Computed values

1. BN (F-43m), interstitial F, charge -1, no free-carrier scattering, 1e20 defects/cm³: PBEsol (partly with r2SCAN force constants) + T-matrix and Boltzmann transport (remark: the same calculation in r2SCAN missed its lab check on dopants that give free carriers; the defect's scattering is probably a little low) suppression of the phonon thermal conductivity at 300 K 58 %, increase in inverse thermal conductivity at 300 K 1.6 m K/kW
2. wurtzite GaN (P63mc), Si on N's site, charge -1, no free-carrier scattering, 1e20 defects/cm³, averaged over directions: HSE06 (partly with r2SCAN force constants) + T-matrix and Boltzmann transport (remark: the same calculation in r2SCAN missed its lab check on dopants that give free carriers; the defect's scattering is probably a little low; the change in the bonds probably reaches beyond the atoms calculated) suppression of the phonon thermal conductivity at 300 K 46 %, increase in inverse thermal conductivity at 300 K 3.5 m K/kW
3. aluminum antimonide (F-43m), substitutional arsenic impurity at the antimony site, defect conc. 1E20/cm³, charge 0: HSE06 (partly with r2SCAN force constants) + T-matrix and Boltzmann transport (remark: the same calculation in r2SCAN missed its lab check) suppression of the phonon thermal conductivity at 300 K 39 %, increase in inverse thermal conductivity at 300 K 9.4 m K/kW
4. zinc-blende boron phosphide, substitutional tungsten impurity at the boron site, charge state -1, free-carrier scattering neglected, defect concentration 1 × 10²⁰ cm⁻³: PBEsol (partly with r2SCAN force constants) + T-matrix and Boltzmann transport (remark: the same calculation in r2SCAN missed its lab check on dopants that give free carriers; from a small supercell, whose images affect the defect strongly) suppression of the phonon thermal conductivity at 300 K 78 %, increase in inverse thermal conductivity at 300 K 7.1 m K/kW